Simulation summary

DFT (PBE) run on tetragonal BaLaIr₄Sn₄ in P4mm finished: magnetic moment = 0.00 μ_B/atom
r2SCAN meta-GGA run on trigonal SrSn₂S₃ in P3̄m1 finished: magnetic moment = 0.00 μ_B/atom
LDA (rigid bands) run on CN|Si2|F with 15×10¹² electrons per cm² finished: energy-gap Stark shift = -17 meV, VG = -2.38 V, capacitance equivalent thickness = 1.73 nm
RPBE run on Ti4VTe4 in I4/m, (110) surface finished: energy of hydrogen adsorption with the revised Perdew–Burke–Ernzerhof (RPBE) functional = 0.49 eV